Computed values

Task: estimate the HSE06 result for ThMgPN (P4/nmm).
Answer: ΔHf -1.41 eV per atom